1. MgCdHgS3 in P3m1, Al_{Hg} center (site 2 of 2), 1-in-6 replacement: r²SCAN length of lattice vector a 4.123 Å, unit-cell parameter c 19.98 Å, average nearest-neighbor distance at the 4-coordinate dopant site 2.274 Å, relative variation of the volume per atom -0.665 %